DFT (r2SCAN) run on hexagonal SnTa3S6 [P63/mcm] finished: shear modulus of elasticity = 47 GPa, modulus of elasticity in tension = 115 GPa
hybrid DFT (HSE06) run on trigonal La3Ga5SiO14 [P3] finished: total magnetic moment per atom = 0.0 μB per atom
r²SCAN+rVV10 run on trigonal Ca2Bi2Se5 [P-3m1] finished: lattice contribution to the thermal conductivity at 300 K, maximized over direction (Boltzmann equation, r2SCAN functional) = 3.18 W/m-K
hybrid DFT (HSE06) run on rhombohedral perovskite BiAlO3 finished: computed VBM–CBM gap = 4.2 eV
r²SCAN+D4 run on monoclinic BiSe2 [C2/m] finished: bulk elastic modulus = 29 GPa
r²SCAN+rVV10 run on monoclinic Sn2TeSe [Pm] (remark: only rough, in a semimetal) finished: plasma frequency anisotropy ω_p,mid/ω_p,max along the principal axes = 0.97
Boltzmann equation in r²SCAN, with Hg's mass set to 112.4 run on orthorhombic HgGeN2 [Pna21], temperature: 300, mass of: Hg, mass: 112.4 finished: Tr(κ_ph)/3 at T = 300 K from the phonon Boltzmann equation at the r2SCAN level, with one atomic species assigned a different mass = 5.53 W/m-K, largest principal value of the r2SCAN BTE lattice thermal conductivity tensor at 300 K with the mass of one element artificially altered = 5.79 W/m-K, κ_lat along the lowest-conductivity axis (T = 300 K, BTE, r²SCAN, mass of one atomic species changed) = 5.15 W/m-K, κ_lat anisotropy ratio (max/min) at 300 K from the r2SCAN phonon BTE with mass substitution on a single element = 1.12, direction-averaged κ_L at 300 K without isotope scattering (r2SCAN phonon BTE, modified atomic mass for one element) = 5.58 W/m-K, average frequency-normalised phonon broadening at 300 K from Boltzmann transport in r2SCAN with a modified mass for one element = 1.51 %
r²SCAN with independent particles and HSE06's gap, where absorption reaches 1 per μm run on Zn2GaO2N [Cmc21] finished: absorption onset (α = 1 μm⁻¹) = 2.51 eV
r²SCAN+DMFT at 600 K with a fixed double counting run on trigonal VFe3Si2 [P-3m1] finished: relative change in resistivity for a tenfold reduction in the assumed scattering rate = 46 %
r²SCAN+rVV10 run on triclinic Hg3Bi4Sb2 [P-1], (010) facet (remark: perhaps lowered by a distortion) finished: surface energy σ = 0.4 J/m²
DFT (r2SCAN) run on monoclinic HfZrO [P21/c] finished: shear modulus of elasticity = 105 GPa, modulus of elasticity in tension = 263 GPa
DFT (r2SCAN) run on orthorhombic La3HgO2 [Immm], (013) facet finished: surface energy σ = 0.8 J/m²
r²SCAN+U run on monoclinic Ca2FeMoO6 [P21/c] finished: bulk elastic modulus = 149 GPa
hybrid DFT (HSE06) run on ZrTe2O8 [C2/c] finished: computed VBM–CBM gap = 3.0 eV
DFT (r2SCAN) run on tetragonal Cu3Ga3SiSe8 [P-4] finished: lattice thermal conductivity κ_a at 300 K from r2SCAN BTE calculations = 5.75 W/m-K, phonon thermal conductivity along b at 300 K from r²SCAN Boltzmann transport calculations = 5.75 W/m-K, lattice thermal conductivity κ_L in the c direction at 300 K from the phonon BTE with the r2SCAN functional = 6.50 W/m-K, phonon mean free path at 50% cumulative lattice thermal conductivity at 300 K (BTE, r2SCAN) = 196.4 nm, isotopically pure average lattice thermal conductivity at 300 K (r2SCAN, BTE) = 6.06 W/m-K, Γ_4ph/Γ_total of heat-carrying phonons at 300 K (r2SCAN, BTE) = 9.6 %
DFT (r2SCAN) run on monoclinic RuPSe [P21/c], (100) facet finished: surface energy σ = 0.7 J/m²